First-principles data

| formula | symmetry | case | functional | result | observed |
|---|---|---|---|---|---|
| SnO2 | P3_221 | (0001) slab, 6.4 Å thick film | DFT-PBE | CBM depth below vacuum 6.53 eV | SnO2 (P42/mnm): electron affinity = 4.8 eV |
| GaIn3Se3S | Pm | - | PBE+D3 | hole eff. mass (directional harmonic avg.) 0.158 mₑ | - |